DFT results

formula; space group; system; theory; remark; result
Al₅SeP₄; R3̄m; -; r²SCAN; -; volume 17 Å³ per atom
Fe3Co2Sn3; R3m; at 3 GPa; GGA-PBEsol; -; "lattice constant a 4.210 Å; lattice constant c 21.22 Å; density 9.812 g/cm³; mean distance to the nearest neighbour 2.549 Å; mean distance from the Sn site to its first shell of neighbours 2.689 Å"
Tl₂HgSnS₄; C2; -; MACE-MPA-0 (machine-learned potential); without LO-TO splitting; top optical phonon 330 cm⁻¹
Hg₂GeSiAs₄; Fmm2; -; PET-OMat-S (machine-learned potential); -; energy of formation 0.1 eV per atom